Computed values

When the surface step cyclo[CH2CHCHCHCH2CHCHCH]* → cyclo[CH2CHCHCHCHCHCHCH]* + H* on the Al-terminated θ-CuAl2(001) surface is calculated with rev-vdW-DF2, the breaking C-H bond distance at the TS is 1.61 Å, the ν‡ (magnitude of the imaginary frequency, fixed slab) is 923 cm^-1, the net adsorbate charge at the transition state from Bader analysis is -1.72 e and the ΔE_ZPE‡ for the forward reaction is -0.17 eV. We ran optB88-vdW//rev-vdW-DF2 on CH3O-covered Si-terminated TaSi2(10-12) (slab cell with a surface area of 1.53 nm²) (remark: not checked against measurements; the surface itself rearranges; may be far too high, as forms that rebuild the surface were set aside) and found that its adlayer energy of formation normalized per adsorbate, 11.8 adsorbates per nm², reference gases CH4, H2O and H2 is 0.34 eV, its adlayer energy of formation normalized per adsorbate, 13.1 adsorbates per nm², reference gases CH4, H2O and H2 is 0.57 eV and its adlayer energy of formation normalized per adsorbate, 13.8 adsorbates per nm², reference gases CH4, H2O and H2 is 0.85 eV. We ran DLPNO-CCSD(T)/CBS//B3LYP-D4 plus ωB97M-V/SMD solvation with no outer waters on the reaction [TiCl5(H2O)]⁻ + Cl⁻ ⇌ [TiCl6]²⁻ + H2O in aqueous solution (remark: the same calculation in ωB97M-V/SMD missed its lab check; the method's mean absolute error on like measurements is 9.5 log units) and found that its log10 of the complex formation constant at 25 °C is 3.7. When the (3 2 -3) face of WSi2 (tungsten silicide) (C11b structure, unreconstructed, vicinal to (110)) is calculated with PBEsol (remark: not checked against measurements), the specific surface energy is 2.76 J/m^2.